Simulation summary

crystal & space group & case & functional & remark & result \\
\hline
W5N6 & P63/mcm & interstitial Mg & r2SCAN & - & binding energy (BE) of one additional Mg atom -0.04 eV; voltage for inserting one magnesium atom -0.02 V; relaxation volume Ω$_{rel}$ of an interstitial magnesium atom 4.9 Å^3; change in total magnetic moment of the cell on adding one Mg atom 0.00 μ_B \\
zinc-blende Ge$_{0.5}$Si$_{0.5}$ & F$\bar{4}$3m & magnesium interstitial defect (Mg$_\text{i}$) & r2SCAN & may include the filling of a band & binding energy (BE) of one additional Mg atom -2.59 eV; voltage for inserting one magnesium atom -1.30 V \\
calcium hafnium oxide Ca$_2$Hf$_7$O$_{16}$ & R$\bar{3}$ & magnesium interstitial defect (Mg$_\text{i}$) & r2SCAN & - & binding energy (BE) of one additional Mg atom -3.13 eV; voltage for inserting one magnesium atom -1.57 V; relaxation volume Ω$_{rel}$ of an interstitial magnesium atom 6.0 Å^3; change in total magnetic moment of the cell on adding one Mg atom 2 μ_B \\
ordered HgSn$_{0.5}$Si$_{0.5}$P$_2$ & I$\bar{4}$ & magnesium interstitial defect (Mg$_\text{i}$) & r2SCAN & with one Hg atom pushed out of its site, may include the filling of a band, with the framework broken & binding energy (BE) of one additional Mg atom -1.19 eV \\
scandium iridium oxide Sc$_6$IrO$_{12}$ & R$\bar{3}$ & magnesium interstitial defect (Mg$_\text{i}$) & r2SCAN & - & binding energy (BE) of one additional Mg atom 3.45 eV; voltage for inserting one magnesium atom 1.73 V; relaxation volume Ω$_{rel}$ of an interstitial magnesium atom 7.2 Å^3; change in total magnetic moment of the cell on adding one Mg atom 0.00 μ_B \\